{"compound": "grain boundary diffusion of S along the Σ5 (310)[001] symmetric tilt grain boundary in fcc Au", "method": "GGA-PBEsol", "remark": "the same calculation in r2SCAN missed its lab check", "migration barrier of the S_Au–V_Au complex in the [001] direction [eV]": 0.57, "Em(S_i) along [001], interstitial or interstitialcy [eV]": 0.11, "Em(S_i) along [1-30], interstitial or interstitialcy [eV]": 0.65}